DFT results

| Crystal | Space group | Case | Method | Remark | Result |
|---|---|---|---|---|---|
| (110)-oriented Ni3Te2Se4 surface | C2/m | 10.8 Å thin film | r2SCAN | - | surface energy γ 0.74 J m-2 |
| (100)-oriented NaLi2CrO4 surface | I-42m | 10.0 Å thin film | HISS | doubtful: this k-mesh is coarse for a metal | ionization potential (IP) 7.39 eV |